Calculated properties

PBE+D3 gives a neutral N interstitial in LiSrN (P42/mmc) (24-atom cell, from the pure elements) (remark: doubtful: it includes the strain energy of another functional's geometry) a defect formation energy of 0.57 eV.
DFT (LDA) gives a neutral Ga vacancy in zinc-blende GaAs (F-43m) (32-atom cell, As-rich) (remark: doubtful) a defect formation energy of 2.76 eV.
DFT-PBEsol gives the neutral hafnium vacancy (V_Hf) in HfTiCO (R3m) (28-atom cell, from the pure elements) a defect formation energy of 2.94 eV.
DFT (LDA) gives neutral interstitial nitrogen (N_i) in beta-Si3N4 (28-atom cell, Si-rich) (remark: doubtful: it includes the strain energy of another functional's geometry) a defect formation energy of 7.17 eV.